DFT results

We ran r²SCAN on Mn migration along a Σ3 [1-10](111) symmetric tilt boundary of bcc-Mo (remark: this method missed its lab check) and found that its activation energy including any defect formation (along [1-10]) is 2.02 eV, its activation energy including any defect formation (along [11-2]) is 2.02 eV, its activation energy in the easiest direction minus the bulk's is -2.34 eV and its activation energy in the easiest direction minus the bulk's, plus the segregation energy is -2.90 eV.

We ran RPBE on W diffusion along the (10-12)[1-210] symmetric tilt grain boundary in hcp Ru (remark: the same calculation in r2SCAN missed its lab check) and found that its activation energy including any defect formation (along [1-210]) is 3.62 eV, its activation energy including any defect formation (along [10-1-1]) is 3.92 eV, its activation energy in the easiest direction minus the bulk's is -1.28 eV and its activation energy in the easiest direction minus the bulk's, plus the segregation energy is -1.46 eV.

When hafnium diffusion along the Σ11 (113)[1-10] symmetric tilt grain boundary in face-centered cubic rhodium is calculated with r²SCAN (remark: this method missed its lab check), the activation energy including any defect formation (along [1-10]) is 2.43 eV, the activation energy including any defect formation (along [33-2]) is 3.25 eV, the activation energy in the easiest direction minus the bulk's is -1.11 eV and the activation energy in the easiest direction minus the bulk's, plus the segregation energy is -1.33 eV.

When intragranular diffusion of Hf in bulk Cu is calculated with r²SCAN (remark: this method missed its lab check), the activation energy including any defect formation is 1.65 eV.

We ran RPBE on Ti migration along a Σ3 [1-10](112) symmetric tilt boundary of bcc-W (remark: the same calculation in r2SCAN missed its lab check) and found that its activation energy including any defect formation (along [1-10]) is 4.46 eV, its activation energy including any defect formation (along [11-1]) is 4.38 eV, its activation energy in the easiest direction minus the bulk's is -0.60 eV and its activation energy in the easiest direction minus the bulk's, plus the segregation energy is -0.45 eV.

When Ir self-diffusion along the Σ5 (210)[001] symmetrical tilt grain boundary in face-centred cubic Ir is calculated with PBEsol (remark: the same calculation in r2SCAN missed its lab check), the activation energy including any defect formation (along [001]) is 2.82 eV, the activation energy including any defect formation (along [1-20]) is 3.22 eV and the activation energy in the easiest direction minus the bulk's is -1.89 eV.